SnBi4Te7 in P-3m1 by HSE06 hybrid DFT => theoretical least direct gap 0.81 eV
RbP2N3Se in P2_1 by r²SCAN+rVV10 => theoretical least direct gap 3.72 eV
MoK2O4 in C2/m by DFT (PBE) => theoretical least direct gap 4.43 eV
MgSe in P4_2/mnm by r²SCANh => theoretical least direct gap 3.84 eV, density 3.14 g/cm³, energy above competing phases 30 meV/atom [experiment: MgSe (phase not stated): density 4.21 g/cm³; MgSe (zincblende, F-43m): band gap 4.0 eV]
ZrSrSiO5 in C2/c by HSE06 hybrid DFT => theoretical least direct gap 6.16 eV
BiNa2K in Fm-3m by HSEsol => theoretical least direct gap 0.51 eV, density 4.11 g/cm³, energy above competing phases -9 meV/atom
TiRa2O4 in C2/m by HSE06 hybrid DFT => theoretical least direct gap 5.08 eV
LaPaN3 in C2/m by HSE06 hybrid DFT => theoretical least direct gap 0.91 eV
Ag3AuS2 in R-3m by HSE06 hybrid DFT => theoretical least direct gap 1.90 eV
CaB2O4 in Ama2, spin-restricted by DFT (PBE) => theoretical least direct gap 5.79 eV
GeAs4Te7 in P-3m1 by HSE06 hybrid DFT => theoretical least direct gap 0.51 eV
AlOBr in Pmmn by HSE06 hybrid DFT => theoretical least direct gap 5.79 eV
KSbO2 in C2/c by HSE06 hybrid DFT => theoretical least direct gap 2.92 eV
Cu2GaAlS4 in I-4 by HSE06 hybrid DFT => theoretical least direct gap 2.66 eV
CsBrF in I4/mmm by HSE06 hybrid DFT => theoretical least direct gap 3.93 eV
SnBaS2 in Cc by HSE06 hybrid DFT => theoretical least direct gap 2.33 eV [experiment: SnBaS2 (monoclinic, P21/c): band gap 2.4 eV]